Simulation summary

Formula	Case	Method	Remark	Result
polar orthorhombic (Pca21) Hf0.5Zr0.5O2 with Gd on 12.5% of the cation sites and Ta on 12.5% of the cation sites	stress-free, one quasi-random Hf12Zr12Gd4Ta4O64 cell	hybrid DFT (HSE06)	not checked against measurements	mean optical permittivity 4.57
the reaction BHN(C(CH3)(NCH3))(CH3)* → Me-amd* + BH* on Cu(111)	Me-amd: N,N'-dimethylacetamidinate	r2SCAN+rVV10//rev-vdW-DF2	the same calculation in rev-vdW-DF2 missed its lab check	activation barrier from the adsorbed reactant 1.11 eV
freestanding nanosheet of polar Pmn2_1-phase HfO₂ with (011) faces and 5 cation layers	indexing cell: 3.4 × 5.1 × 3.8 Å, positive face: added F⁻, negative face: F replacing O, coverage per face: 1 per 43 Å² cell	r2SCAN on r2SCAN+rVV10 geometries	not checked against measurements; includes the effect of the field from its faces' net charge; it may have no barrier to the lower form; rough, as the bare film leaves this phase; only metastable	energy change from the bare film (per pair of charges put on the faces, taking up HF and giving off H2O, negative if favorable) -0.463 eV
hydroxylated bixbyite In2O3(111), with 3.4 bridging OH per nm², after adsorbing 1.1 HCl per nm²	removal of one surface atom as H2O(g), 1.78 nm² cell	r2SCAN+rVV10	not checked against measurements; a rebuilt layer, which a real surface needn't reach; an upper bound	removal energy (at the easiest site found, with any ligands taken from the surface) 1.27 eV